Computed values

At the HSE06+SOC level, electrons in Ag2HgSiSe3S (space group Cm) shows a thermoelectric power at 300 K and a carrier density of 1e+18 cm⁻³ of -285 μV/K, a thermoelectric power at 300 K and a carrier density of 1e+19 cm⁻³ of -115 μV/K and a thermoelectric power at 300 K and a carrier density of 1e+20 cm⁻³ of -33 μV/K.

At the r²SCAN+SOC level, electrons in CeHf3O8 (space group P-1) (remark: The electrons are so heavy that they may hop rather than move in bands, which the calculation assumes) shows a thermoelectric power at 300 K and a carrier density of 1e+18 cm⁻³ of -818 μV/K, a thermoelectric power at 300 K and a carrier density of 1e+19 cm⁻³ of -620 μV/K, a thermoelectric power at 300 K and a carrier density of 1e+20 cm⁻³ of -421 μV/K and a thermoelectric power at 300 K and a carrier density of 1e+21 cm⁻³ of -217 μV/K.

According to HSE06+SOC, holes in perovskite BaZrS3 (space group Pnma) has a thermoelectric power at 300 K and a carrier density of 1e+18 cm⁻³ of 558 μV/K, a thermoelectric power at 300 K and a carrier density of 1e+19 cm⁻³ of 370 μV/K, a thermoelectric power at 300 K and a carrier density of 1e+20 cm⁻³ of 226 μV/K and a thermoelectric power at 300 K and a carrier density of 1e+21 cm⁻³ of 104 μV/K.

According to HSE06+SOC, electrons in Ba3Hf2TiO9 (space group P-3m1) has a thermoelectric power at 300 K and a carrier density of 1e+18 cm⁻³ of -573 μV/K, a thermoelectric power at 300 K and a carrier density of 1e+19 cm⁻³ of -377 μV/K, a thermoelectric power at 300 K and a carrier density of 1e+20 cm⁻³ of -199 μV/K and a thermoelectric power at 300 K and a carrier density of 1e+21 cm⁻³ of -83 μV/K.

According to r²SCAN+SOC, electrons in niobia (space group C2) has a thermoelectric power at 300 K and a carrier density of 1e+18 cm⁻³ of -585 μV/K, a thermoelectric power at 300 K and a carrier density of 1e+19 cm⁻³ of -388 μV/K, a thermoelectric power at 300 K and a carrier density of 1e+20 cm⁻³ of -200 μV/K and a thermoelectric power at 300 K and a carrier density of 1e+21 cm⁻³ of -68 μV/K.

According to HSE06+SOC, holes in Sr2GaGeP (space group P2_1/m) has a thermoelectric power at 300 K and a carrier density of 1e+18 cm⁻³ of 370 μV/K, a thermoelectric power at 300 K and a carrier density of 1e+19 cm⁻³ of 184 μV/K and a thermoelectric power at 300 K and a carrier density of 1e+20 cm⁻³ of 61 μV/K.

According to r²SCAN+SOC, electrons in CdZn4Te5 (space group P3m1) has a thermoelectric power at 300 K and a carrier density of 1e+18 cm⁻³ of -223 μV/K, a thermoelectric power at 300 K and a carrier density of 1e+19 cm⁻³ of -79 μV/K and a thermoelectric power at 300 K and a carrier density of 1e+20 cm⁻³ of -39 μV/K.

At the r²SCAN+SOC level, electrons in BaCu2F8 (space group C2) (remark: The undoped crystal's own electrons and holes change the coefficient by 10 μV/K or more up to 10¹⁹ per cm³ at 900 K, and the second set's often at heavier doping and lower temperature too. Those values hang on the gap, and on giving electrons and holes the same relaxation time. r2SCAN usually makes a gap too narrow. HSE06 gives these bands a gap of 3.42 eV; The electrons are so heavy that they may hop rather than move in bands, which the calculation assumes) shows a thermoelectric power at 300 K and a carrier density of 1e+18 cm⁻³ of -796 μV/K, a thermoelectric power at 300 K and a carrier density of 1e+19 cm⁻³ of -597 μV/K, a thermoelectric power at 300 K and a carrier density of 1e+20 cm⁻³ of -399 μV/K and a thermoelectric power at 300 K and a carrier density of 1e+21 cm⁻³ of -202 μV/K.

According to HSE06+SOC, holes in MgCdZn2O4 (space group I-42m) has a thermoelectric power at 300 K and a carrier density of 1e+18 cm⁻³ of 612 μV/K, a thermoelectric power at 300 K and a carrier density of 1e+19 cm⁻³ of 416 μV/K, a thermoelectric power at 300 K and a carrier density of 1e+20 cm⁻³ of 238 μV/K and a thermoelectric power at 300 K and a carrier density of 1e+21 cm⁻³ of 117 μV/K.

According to HSE06+SOC, holes in WMo2Se4S2 (space group P3m1) has a thermoelectric power at 300 K and a carrier density of 1e+18 cm⁻³ of 502 μV/K, a thermoelectric power at 300 K and a carrier density of 1e+19 cm⁻³ of 310 μV/K, a thermoelectric power at 300 K and a carrier density of 1e+20 cm⁻³ of 151 μV/K and a thermoelectric power at 300 K and a carrier density of 1e+21 cm⁻³ of 41 μV/K.

At the HSE06+SOC level, holes in TeSe (space group P1) shows a thermoelectric power at 300 K and a carrier density of 1e+18 cm⁻³ of 448 μV/K, a thermoelectric power at 300 K and a carrier density of 1e+19 cm⁻³ of 261 μV/K, a thermoelectric power at 300 K and a carrier density of 1e+20 cm⁻³ of 127 μV/K and a thermoelectric power at 300 K and a carrier density of 1e+21 cm⁻³ of 46 μV/K.

According to HSE06+SOC, electrons in GaAl2(PO4)3 (space group C2) has a thermoelectric power at 300 K and a carrier density of 1e+18 cm⁻³ of -423 μV/K, a thermoelectric power at 300 K and a carrier density of 1e+19 cm⁻³ of -231 μV/K and a thermoelectric power at 300 K and a carrier density of 1e+20 cm⁻³ of -78 μV/K.